Computed values

Calculations on CdTlBrCl₂ [Cmcm] with r2SCAN+rVV10 yield a heat of formation of -1.18 eV/atom.

With DFT (r2SCAN), we obtain for Th₄Si₃S [I4/mmm] an EFG tensor eigenvalue V_zz for S of -0.03 ×10²¹ V/m².

Calculations on PuKGeS₃ [P2₁/m] with r2SCAN+rVV10 yield a net magnetic moment μ of 0.83 Bohr magnetons per atom.

Calculations on Co₃P₄O₁₄ [P1̄] with r2SCAN+U yield an elastic modulus c44 of 32.8 GPa, an elastic modulus c55 of 43.9 GPa, an elastic modulus c66 of 44.7 GPa, an elastic modulus c14 of -16.3 GPa, an elastic modulus c15 of -24.6 GPa and an elastic modulus c16 of -40.3 GPa.

With DFT (r2SCAN), we obtain for SnZn₄Mg₅ [P4/mmm] a plasma energy ħω_p of 8.09 eV, a root-mean-square Fermi velocity of 11.9 ×10⁵ m/s, a product of resistivity and mean free path of 9.53 ×10⁻¹⁶ Ω m², a lowest Drude plasma frequency of 7.51 eV, a largest principal plasma frequency of 8.36 eV and a figure of merit ρλ along the optimal transport axis of 9.09 ×10⁻¹⁶ Ω m².

With DFT (r2SCAN), we obtain for Au2TaAl [P4mm] a CIE 1976 lightness of 80, a colour parameter a* of -1, a b* value of 3 and a chroma in the CIE L*a*b* colour space of 3.

Calculations on Zn2NpO2(PO4)2 [C2/m] with DFT (r2SCAN) yield a volume of 12.7 Å^3/atom.

With DFT (r2SCAN), we obtain for NpRb₃Cs₂O₆ [C2/m] a Cs 5p PDOS per atom integrated over occupied states of 5.9, a mean energy of the filled cesium 5p states measured from the valence band edge of -7.45 eV, a Rb 4p PDOS per atom integrated over occupied states of 5.9, a mean energy of the filled rubidium 4p states measured from the valence band edge of -10.31 eV, a Np 6d PDOS per atom integrated over occupied states of 1.8 and a mean energy of the filled neptunium 6d states measured from the valence band edge of -2.53 eV.

With DFT (r2SCAN), we obtain for Ru₂HoP₂ [I4/mmm] an elastic modulus c11 of 350 GPa, an elastic modulus c12 of 137 GPa, an elastic modulus c13 of 102 GPa, an elastic modulus c33 of 273 GPa, an elastic modulus c44 of 95.6 GPa and an elastic modulus c66 of 158 GPa.

With r2SCAN+rVV10, we obtain for RhHgCsCl₆ [P312] a m_h* (ab plane) of 6.7 mₑ and a hole effective mass along the c axis of 29 mₑ.

Calculations on ordered Na₀.₇₅Li₀.₂₅Br [Cmmm] with r2SCAN+rVV10 yield an EFG tensor eigenvalue V_zz for Li of 0.008 ×10²¹ V/m², an EFG asymmetry parameter η at the Li site of 0.34, a magnitude of the Li quadrupole coupling constant of 0.0079 MHz and a highest ν_NQR(Li) of 0.004 MHz.

Calculations on C26H46Si2 [P-1] with r2SCAN+rVV10 yield an E(VB) − E(VB−1) of 0.03 eV.

Calculations on ZnMn₆Ge₆ [P6/mmm] with DFT (r2SCAN) yield a magnetization of 0.91 T and a degree of spin polarisation at the Fermi energy of -6 %.

Calculations on PbAg₂SrF₈ [Pmmm] with DFT (r2SCAN) yield a volume of 14.9 Å^3/atom.

Calculations on RuTaS₄ [Amm2] with r2SCAN+rVV10 yield a magnitude of the Ta quadrupole coupling constant of 1817 MHz and a highest ν_NQR(Ta) of 388 MHz.

With DFT (r2SCAN), we obtain for TiFe4Al [F-43m] a bulk modulus of 155 GPa.

Calculations on IrRuBaGe₂ [I4̄m2] with DFT (r2SCAN) yield a reflectance at a wavelength of 450 nm of 39 %, a reflectance at a wavelength of 550 nm of 42 %, a reflectance at a wavelength of 633 nm of 41 % and a reflectance at a wavelength of 650 nm of 41 %.

Calculations on GaY₃Te₆ [Cmc2₁] with r2SCAN+rVV10 yield a shear modulus of elasticity of 22.2 GPa, an E of 57.2 GPa, a Poisson's ratio (μ) of 0.29, a mass density of 5.70 g/cm3, a bulk modulus (K) of 45.2 GPa and a universal anisotropy index A^U of 0.42.

Calculations on LaSbS₃ [P2₁/c] with r2SCAN+rVV10 yield a La 5d PDOS per atom integrated over occupied states of 1.7, a La 4f PDOS per atom integrated over occupied states of 0.2, a mean energy of the filled lanthanum 4f states measured from the valence band edge of -1.70 eV, a Sb 5s PDOS per atom integrated over occupied states of 1.7, a mean energy of the filled antimony 5s states measured from the valence band edge of -8.85 eV and a Sb 5p PDOS per atom integrated over occupied states of 2.5.

With DFT (r2SCAN), we obtain for Ti₆C₅O [C2/m] a CIE 1976 lightness of 69, a colour parameter a* of -1, a b* value of -5 and a chroma in the CIE L*a*b* colour space of 5.

Calculations on InNaGe₂O₆ pyroxene with DFT (r2SCAN) yield a Ge 4p PDOS per atom integrated over occupied states of 1.0, a mean energy of the filled germanium 4p states measured from the valence band edge of -3.82 eV, an O 2p PDOS per atom integrated over occupied states of 5.0 and a mean energy of the filled oxygen 2p states measured from the valence band edge of -2.04 eV.

Calculations on AlPtPdLa [R3m] with DFT (r2SCAN) yield a shear modulus of elasticity of 31.9 GPa, an E of 86.6 GPa, a Poisson's ratio (μ) of 0.36, a mass density of 9.30 g/cm3, a bulk modulus (K) of 98.5 GPa and a universal anisotropy index A^U of 0.43.

Calculations on Li₄Ni₃FeP₄O₁₆ [Pm] with r2SCAN+U yield a NN P–O separation of 1.52 Å, a NN Ni–O separation of 2.03 Å, a NN Fe–O separation of 2.05 Å and a NN Li–O separation of 2.07 Å.

Calculations on Y2PdGe2 [C2/m] with DFT (r2SCAN) yield a magnetization of 0.061 T and a degree of spin polarisation at the Fermi energy of 40 %.